formula; symmetry; system; observed; functional; result
Hf2 Nb1 O8 Y1; I-4; -; -; hybrid DFT (HSE06); "density ρ 7.979 g/cm^3; mean distance to the closest neighbouring atom 1.989 Å; unit-cell edge length a 5.139 Å; unit-cell edge length c 10.51 Å; mean bond length between the Y site and its 4 nearest neighbours 2.266 Å"
K1 Sc1 Se1 Te1; P1; -; -; PET-OMat-S (machine-learned potential); "aggregate shear-wave velocity V_S 2.253 km/s; Debye temperature from elastic constants 239.8 K"
Lu1 Ru2; Fd-3m; -; -; DFT (r2SCAN); "density of states N(E) averaged over approximately E_F ± 0.2 eV 1.051 states/eV per atom; direction-averaged Drude plasma frequency 3.945 eV; orientation-averaged ρλ product 12.33 10⁻¹⁶ Ω m²"
Al4 Ca1 Zn1; F-43m; constrained to the CaMgAl4 lattice; -; AM05; density of states N(E) averaged over approximately E_F ± 0.2 eV 0.475 states/eV per atom
ordered Zr2Se0.5S0.5; C2/m; -; -; DFT-PBEsol; ΔH_f -1.0 eV atom⁻¹
Ca1 Cs1 F1 I3 Rb1; Imm2; -; -; DFT (r2SCAN); hole conductivity effective mass (directional harmonic mean) 1.067 m₀
hexagonal InN; -; -2.4% strain applied along the [11-20] axis; "unstrained InN (P63mc): density 6.88 g/cm³; unstrained InN (hexagonal, P63mc): a = 3.54, c = 5.704 Å"; DFT (r2SCAN); "unit-cell edge length a 3.552 Å; unit-cell edge length c 5.755 Å; density ρ 6.924 g/cm^3; mean distance to the closest neighbouring atom 2.153 Å; min. N–1NN distance 2.153 Å; maximum first-shell N–neighbour separation r_max 2.167 Å"
MgAg2SnTe4; I-42m; -; -; DFT (r2SCAN); "density ρ 5.359 g/cm^3; mean distance to the closest neighbouring atom 2.789 Å; unit-cell edge length a 6.431 Å; unit-cell edge length c 13.02 Å; mean bond length between the Te site and its 4 nearest neighbours 2.797 Å"